Ge3C(11-20) surface [R-3m], film thickness 9.1 Å by hybrid DFT (HSE06) => electronic density of states near the Fermi level (within about 0.2 eV) 0.253 states/eV per atom
ordered BaSe0.5Te0.5(010) surface [Pmmn], film thickness 6.8 Å by hybrid DFT (HSE06) => computed Eg (direct) 2.622 eV
ScTi2Fe3 [P4/mmm] by DFT (PBEsol) => electronic density of states near the Fermi level (within about 0.2 eV) 0.762 states/eV per atom, Voigt–Reuss–Hill shear modulus 84.53 GPa, E_VRH 218.7 GPa, single-crystal elastic constant C11 347.3 GPa, single-crystal elastic constant C12 95.10 GPa, single-crystal elastic constant C13 93.36 GPa
SrRuCoO6 [P312], neutral Ru self-interstitial (Ru_i), 27-atom supercell by TM (remark: doubtful: the moment doesn't fit the electron count, so bands are partly filled on this k-mesh) => net spin magnetisation per cell 2.866 μ_B, largest atomic spin magnetic moment 1.520 μ_B